Calculated properties

r²SCAN+D3(BJ)+SOC gives K substituting for Sr in SrAgCu2Sb2 [P-3m1] (1 in 4) a N(E) within ~0.4 eV of E_F of 0.382 states/eV per atom.

hybrid DFT (HSE06) predicts that the (10-10) surface plane of Sc3ZnAl3Ge2 [#189] (5.9 Å thick) has a N(E) within ~0.2 eV of E_F of 0.288 states/eV per atom.

hybrid DFT (HSE06) gives a neutral Ru vacancy in Sc4RuCu2Zn [#166] (32-atom simulation cell) a N(E) within ~0.4 eV of E_F of 0.545 states/eV per atom.

GFN1-xTB (tight binding) gives Si2Ge3C3 [#8] an atomic volume of 14.6 Å³ per atom.

r²SCAN+rVV10 gives a neutral Se vacancy (next to 2 Sn and 1 Ti) in TiSn2PtSe8 [#10] (24-atom simulation cell) a N(E) within ~0.4 eV of E_F of 0.177 states/eV per atom.

hybrid DFT (HSE06) predicts that the (11-20) surface of AuIn2Sn2Sb [R-3m] (10.8 Å film) (remark: doubtful: it includes the strain energy of another functional's geometry) has an E_surf of 0.30 J/m^2.

hybrid DFT (HSE06) gives the (110) surface plane of TaMo [#139] (4.8 Å thick) a N(E) within ~0.2 eV of E_F of 0.725 states/eV per atom.

WC predicts that the (010) surface plane of TiMo [#59] (14.1 Å thick) (remark: doubtful: it includes the strain energy of another functional's geometry) has an E_surf of 2.89 J/m^2.

AM05 predicts that CsRb2TaS2Se2 [#42] has a calculated VBM–CBM gap of 2.50 eV.

DFT (LDA) predicts that the (010) surface plane of IrAg2Zn8 [#71] (10.1 Å thick) (remark: doubtful: it includes the strain energy of another functional's geometry) has an E_surf of 1.80 J/m^2.

DFT (r2SCAN) predicts that MgHgZn2TeSe3 [#1] has a harmonic average of the effective mass of holes over crystal directions of 0.277 m₀, an arithmetic mean of the Voigt and Reuss shear moduli of 20.59 GPa, a Hill Young's modulus E_H of 54.67 GPa, a MgHgZn2Te4–MgHgZn2Se4 mixing energy (I-4 endmembers as reference) of 10.34 meV per atom, a Poisson's ratio ν_H in the Hill approximation of 0.328 and a longitudinal sound speed in the polycrystalline material of 3.783 km s⁻¹.

r²SCAN+SOC predicts that Mg4YPt2 [#136] has a N(E) within ~0.4 eV of E_F of 0.492 states/eV per atom.

DFT (r2SCAN) predicts that W2Co3Cu3 [#155] has a N(E) within ~0.4 eV of E_F of 0.609 states/eV per atom.

LDA (VWN) gives a substitutional Cd impurity at the Ni site in CdI2-type nickel dioxide (16.7% Cd-doped) a total magnetic moment per cell of 2 Bohr magnetons and a maximum site-projected spin moment of 0.226 Bohr magnetons.

DFT (r2SCAN) gives a substitutional Ag impurity at the Ca site in reznitskyite (CaMgVO4F) (site fraction 1/4) a total magnetic moment per cell of 1 Bohr magnetons and a maximum site-projected spin moment of 0.481 Bohr magnetons.

HISS predicts that the (010) surface of Y3Sc2AlN6 [C2/m] (4.9 Å film) has an E_vac − E_CBM of 2.21 eV.